Computed values

TaTiMo10 (space group P-1) by PET-MAD-S 1.6 (machine-learned potential) => formation energy -0.11 eV per atom
Nb3Co (space group Pm-3n, no. 223), on the lattice of Nb3Rh by r2SCAN meta-GGA (remark: doubtful: the cells may be in different spin or electronic states, so their differences needn't come from the stated change) => density of states within about 0.2 eV of the Fermi level 0.696 states/eV per atom
MgHgZn2S4 (space group I-42m, no. 121) by PET-OMat-S+D3(BJ) (machine-learned potential) => elastic constant C44 31.35 GPa, Poisson's ratio (Hill average) 0.345, longitudinal speed of sound in a polycrystal 4.554 km/s, transverse speed of sound in a polycrystal 2.215 km/s, elastic Debye temperature 266.1 K
chalcopyrite CuInS2 (space group I-42d), -3% biaxial strain in the (001) plane by r2SCAN meta-GGA => strain normal to the (001) plane 3.898 %